crystal	space group	system	method	surface formation energy [J m-2]
YBe<sub>2</sub>B<sub>4</sub>O<sub>8</sub>(BO<sub>3</sub>)	Pna2<sub>1</sub>, orthorhombic	(100) facet	r2SCAN meta-GGA	1.21
Pd5B	P21/c	(010) surface	r2SCAN meta-GGA	1.57
V<sub>3</sub>Zn	Pm-3n, cubic	(321) facet	r2SCAN meta-GGA	2.31
Zr<sub>4</sub>Ga<sub>2</sub>S	C2/m, monoclinic	(20-3) facet	r2SCAN meta-GGA	1.54
LiLa<sub>3</sub>Ti<sub>4</sub>O<sub>12</sub>	Cm, monoclinic	(001) facet	r²SCAN+rVV10	1.32
Pr2CuSi	P21/m	(20-1) surface	r2SCAN meta-GGA	0.86
Na<sub>3</sub>HgF<sub>6</sub>	R3, rhombohedral	(2-1-16) facet	r²SCAN+rVV10	0.44
Ba<sub>3</sub>Nb<sub>2</sub>O<sub>7</sub>	I4/mmm, tetragonal	(001) facet	r2SCAN meta-GGA	0.51
BaAu<sub>3</sub>Cd<sub>2</sub>	Pnma, orthorhombic	(301) facet	r2SCAN meta-GGA	0.67
Sc<sub>3</sub>GeN<sub>2</sub>	P6<sub>3</sub>/mmc, hexagonal	(20-21) facet	r2SCAN meta-GGA	1.53
K6PbSe4	P63mc	(0001) surface	r2SCAN meta-GGA	0.23
InAl<sub>2</sub>P<sub>3</sub>	Cmc2<sub>1</sub>, orthorhombic	(110) facet	r2SCAN meta-GGA	0.82